First-principles data

Y4Ru3In (P4/mmm); DFT (PBEsol); formation enthalpy: -0.3 eV/atom
SrBaO4 (#38); PBEsol+D3(BJ) (remark: doubtful: it includes the strain energy of another functional's geometry); mixing energy relative to SrO2 and BaO2 in the Cmcm structure: 33.15 meV/atom
α-ThSi2-type lanthanum disilicide; HISS; electronic DOS in a window of about ±0.2 eV centered on the Fermi energy: 0.307 states/eV per atom
Al5Ir4Ta (#123); optB88-vdW; electronic DOS in a window of about ±0.2 eV centered on the Fermi energy: 0.251 states/eV per atom
Fe4Al3GaGe4 (I4mm); HSE06 hybrid DFT; average volume per atom: 14 A^3/atom
AgPtCd2 (#123); optB88-vdW; electronic DOS in a window of about ±0.2 eV centered on the Fermi energy: 0.308 states/eV per atom
CaSrSe6 (#81); r2SCAN meta-GGA; crystal density: 4.945 g/cm^3; average nearest-neighbor distance ⟨dNN⟩: 2.592 Å; a: 7.128 Å; cell parameter along the c axis: 3.975 Å; mean radius of the first coordination shell around the selenium site: 2.389 Å
L12 FeNi3, biaxial ε∥ = +2.4%, (001) plane; r2SCAN meta-GGA; crystal density: 8.700 g/cm^3; average nearest-neighbor distance ⟨dNN⟩: 2.482 Å; shortest Ni nearest-neighbour distance: 2.482 Å; distance from Ni to its farthest first-shell neighbor: 2.544 Å; perpendicular strain ε⊥ along the (001) normal: -2.705 %
AgRu2W (#40), in the WRu2Ir lattice; r2SCAN meta-GGA; electronic DOS in a window of about ±0.2 eV centered on the Fermi energy: 0.740 states/eV per atom
alpha′-Ag3In (Pm-3m), +0.5% uniaxial strain along [111]; WC; electronic DOS in a window of about ±0.2 eV centered on the Fermi energy: 0.298 states/eV per atom; average band velocity magnitude at EF: 12.21 10⁵ m/s
SrSnO3 (Imma), +2.25% shear strain between [001] and [100]; r2SCAN meta-GGA; average nearest-neighbor distance ⟨dNN⟩: 2.144 Å; shortest Sr nearest-neighbour distance: 2.509 Å; distance from Sr to its farthest first-shell neighbor: 2.646 Å
Ga2SiSe (#122), biaxial ε∥ = -0.5%, (100) plane; r2SCAN meta-GGA; lowest zone-center optical phonon frequency (negative if imaginary): 73.50 cm⁻¹; average high-frequency dielectric constant: 11.02; static refractive index n(0) averaged over directions: 3.320
HfIr3 (Pm-3m), at 2 GPa; TM; electronic DOS in a window of about ±0.2 eV centered on the Fermi energy: 0.668 states/eV per atom; average band velocity magnitude at EF: 5.006 10⁵ m/s
ZrNbSn2Sb2 (P4mm); HSE06 hybrid DFT; lowest zone-center optical phonon frequency (negative if imaginary): 84.86 cm⁻¹
HgCdPb4S4Se2 (#1); r2SCAN meta-GGA; electron effective mass: 0.25 m0
Si4GeSn3 (P2), +1.2% uniaxial strain along [001]; DFT-LDA; electronic DOS in a window of about ±0.2 eV centered on the Fermi energy: 0.037 states/eV per atom
Zn2Mg3Se5 (#119); DFT (PBEsol); static dielectric constant: 8
GaPt2Hf (#194); HSE06 hybrid DFT; C33: 338.5 GPa; C44: 63.69 GPa; Poisson's ratio (Hill): 0.332; longitudinal sound speed in the polycrystalline material: 4.392 km s⁻¹; isotropic aggregate VS: 2.204 km s⁻¹; Debye temperature (elastic): 286.1 K
AlIn2P2As (#119), biaxial ε∥ = -1.6%, (001) plane; DFT-LDA; calculated minimum direct band gap: 1.002 eV
Ga3ZnBa (#107); r2SCAN meta-GGA; electronic DOS in a window of about ±0.2 eV centered on the Fermi energy: 0.369 states/eV per atom
Pt5ScSi (#123); DFT (PBEsol); formation enthalpy: -1.0 eV/atom
Li2Ga2Se3Te (C2), -1% biaxial strain in the (010) plane; DD-r²SCANH+SOC; calculated minimum direct band gap: 3.345 eV
V2GaC (P63/mmc); HISS (remark: without LO-TO splitting); highest optical phonon frequency at Γ: 715 cm⁻¹
SnPbK2Sb2 (#156); PET-OMat-S (machine-learned potential); B0: 19 GPa
Ga2PAs (#11); PET-OMAD-S (machine-learned potential); Debye temperature (elastic): 330.8 K
NiPt2W (#139); OFR2; average volume per atom: 14 A^3/atom
SnZnPb2Se4 (#166); DFT (PBEsol); calculated VBM–CBM gap: 0.0 eV
Al5ScN6 (#157); r²SCAN-L; average volume per atom: 11 A^3/atom
In2GaNaCl6 (#148); DFT-LDA; formation enthalpy: -1.3 eV/atom
InAl3Ca2O8 (#6); r2SCAN meta-GGA; average high-frequency dielectric constant: 3.279; static refractive index n(0) averaged over directions: 1.811
VTiTaN3 (#174); SevenNet-0 (machine-learned potential); formation enthalpy: -1.1 eV/atom
BiBa4TeSBr (#119); rVV10; electron effective mass: 0.35 m0